{"compound": "gaseous BiH2", "system": "name: bismuth dihydride", "method": "ωB97M-V//ωB97X-D3(BJ)", "Bi 6p AO contribution to the ionized MO (vertical ionization) [%]": 99, "r_rms (ionized orbital, vertical ionization) [angstrom]": 1.7}
{"compound": "gaseous BiPh", "system": "name: phenylbismuth", "method": "ωB97M-V//ωB97X-D3(BJ)", "Bi 6p AO contribution to the ionized MO (vertical ionization) [%]": 85, "C 2p AO contribution to the ionized MO (vertical ionization) [%]": 14, "r_rms (ionized orbital, vertical ionization) [angstrom]": 2.1}
{"compound": "gaseous Bi(vinyl)3", "system": "name: trivinylbismuth", "method": "ωB97M-V//ωB97X-D3(BJ)", "Bi 6p AO contribution to the ionized MO (vertical ionization) [%]": 49, "C 2p AO contribution to the ionized MO (vertical ionization) [%]": 30, "Bi 6s AO contribution to the ionized MO (vertical ionization) [%]": 11, "H 1s AO contribution to the ionized MO (vertical ionization) [%]": 5, "r_rms (ionized orbital, vertical ionization) [angstrom]": 2.1}
{"compound": "gaseous Bi(OtBu)", "system": "name: (tert-butoxo)bismuth", "method": "ωB97M-V//ωB97X-D3(BJ)", "Bi 6p AO contribution to the ionized MO (vertical ionization) [%]": 84, "O 2p AO contribution to the ionized MO (vertical ionization) [%]": 13, "r_rms (ionized orbital, vertical ionization) [angstrom]": 1.8}